ScPtPd2 (P4/mmm, #123) (P = 10 GPa) was studied in DFT (r2SCAN) (remark: without LO-TO splitting), where its highest Γ-point phonon frequency equals 240 cm^-1.

Ta4Cr3 (P6/mmm, #191) (uniaxial [0001] strain of +3.6%) was studied in PET-OMat-S (machine-learned potential), where its average volume per atom equals 15.8 A^3/atom.